DFT results

| compound | case | functional | remark | Zn 2p BE shift vs. mean Zn BE of the defect-free film [eV] |
|---|---|---|---|---|
| amorphous In-Ga-Zn oxide (In:Ga:Zn = 1:3:6) | Zn atom (neighbours O at 1.98, 2.02 and 2.04 Å; H at 1.67 Å; nearest metal Zn at 2.86 Å; 1.67 Å from the defect) at an O vacancy holding one H (charge -1; as H on metal; the missing O was bonded to 1 Ga and 3 Zn; nearest metals Zn at 1.5 Å, Ga at 1.7 Å, Zn at 2.0 Å, Zn at 2.3 Å and Ga at 3.4 Å) | r²SCAN ΔSCF | not checked against measurements; a learned potential made the glass; metals trap two of the electrons, and in HSE06 such forms are almost never as stable as charge +1; without the cell's charged background, about 0.2 eV higher per unit of positive charge | 0.46 |